DFT results

HSE03 predicts that the (311) surface of fcc Ir (Fm-3m) (13.9 Å film) has an electronic DOS in a window of about ±0.2 eV centered on the Fermi energy of 0.870 states/eV per atom.
WC predicts that the (100) surface of BaIr2GaSn (P4/nmm) (6.6 Å film) has an electronic DOS in a window of about ±0.2 eV centered on the Fermi energy of 0.596 states/eV per atom.
DFT-PBEsol gives hexagonal Ti3Cu4Ge2 (P-62m) an electronic DOS in a window of about ±0.2 eV centered on the Fermi energy of 0.480 states/eV per atom, a Voigt–Reuss–Hill shear modulus of 79.63 GPa, a polycrystalline Young's modulus (Hill) of 204.1 GPa, an elastic stiffness c11 of 251.8 GPa, an elastic stiffness c12 of 95.02 GPa and an elastic stiffness c13 of 121.5 GPa.
DFT-PBEsol predicts that rhombohedral Sc6BiO12 (11-20) (R-3) (9.4 Å thick film) has an electronic DOS in a window of about ±0.2 eV centered on the Fermi energy of 0.608 states/eV per atom.